Computed values

| Formula | Functional | Δ_rH(298 K) [eV] |
|---|---|---|
| reaction of Mo(CH2CHCHCH2)3 gas with 12 H2O2 gas to form solid molybdenum, 12 CO2(g) and 21 H2(g) | CCSD(T) with measured sublimation enthalpies | -35.42 |